D022 TaNi3 in I4/mmm, no. 139, (100) plane strained biaxially by +1.2% by r2SCAN => minimum optical phonon frequency ω_min at the Γ point (imaginary modes negative) 159.0 cm⁻¹
Tl2HSI in P4mm, no. 99 by r2SCAN+SOC => directional harmonic mean hole mass ⟨1/mh*⟩⁻¹ 0.416 m_0
Sr2TlTaO6 in Fm-3m, no. 225 by HSE06 (remark: doubtful) => directional harmonic mean hole mass ⟨1/mh*⟩⁻¹ 0.567 m_0
SnSi2 in I-4m2, no. 119, (001) plane strained biaxially by +1% by HSE06 => theoretical electronic band gap 0.80 eV